DFT results

(2×1) Si(100) with H on every dimer atom, one each, etch step (*Si)Si(OH)3 + H2O2(g) → *Si(OH) + Si(OH)4(g) (H2O2 breaking the last Si-Si back bond; once the site has reacted with 2 H2O), surface area of 1.18 nm² per cell; transition-state theory on ωB97M-V//r2SCAN+rVV10 with a CCSD(T) cluster correction (remark: r2SCAN+rVV10 missed its lab check on barriers; a lower path may exist); log10 r (r in s⁻¹ per free site) from the gas phase at 1 Torr, 25 °C: -10.5; log10 r (r in s⁻¹ per free site) from the gas phase at 1 Torr, 250 °C: -5.6; log10 r (r in s⁻¹ per free site) from the gas phase at 1 Torr, 600 °C: -2.8; log10 k (k in s⁻¹) at 25 °C, starting from the adsorbed state: -6.2; log10 k (k in s⁻¹) at 250 °C, starting from the adsorbed state: 1.4; log10 k (k in s⁻¹) at 600 °C, starting from the adsorbed state: 5.6
amorphous SiO₂ functionalized with Si-CH₃ at 4.1 groups per nm², etch step (*O)3Si(CH3) + HF(g) → (*O)3SiF + CH4(g) (HF replacing CH3), scission of the 1.84 Å bond at the Si with starting bonds Si-O 1.61, 1.64, 1.66 Å and Si-C 1.84 Å, in-plane cell area 1.45 nm²; transition-state theory on HSE06-D3(BJ)//r2SCAN+rVV10 with a CCSD(T) cluster correction (remark: r2SCAN+rVV10 missed its lab check on barriers; may include the release of crowding strain; one patch of a glass that a learned potential made; one site of one small amorphous model); log₁₀ of the barrier-crossing rate (s⁻¹ per free site) from the gas phase at 25 °C and 1 Torr: -28.8; log₁₀ of the barrier-crossing rate (s⁻¹ per free site) from the gas phase at 250 °C and 1 Torr: -15.4; log₁₀ of the barrier-crossing rate (s⁻¹ per free site) from the gas phase at 600 °C and 1 Torr: -8.2; log₁₀ of the surface reaction rate constant k (s⁻¹) from the adsorbed state at 25 °C: -25.1; log₁₀ of the surface reaction rate constant k (s⁻¹) from the adsorbed state at 250 °C: -9.4; log₁₀ of the surface reaction rate constant k (s⁻¹) from the adsorbed state at 600 °C: -1.0